crystal	space group	system	theory	single-grain lattice thermal conductivity κl (a axis, 100 nm grain) [W/(m K)]	lattice thermal conductivity κL of an individual 100 nm crystallite along the b axis [W/(m K)]	c-axis κph within one 100 nm crystallite [W/(m K)]
ZnIn2SeS3	P1	at 600 K	r2SCAN+rVV10	1.8	1.8	2.1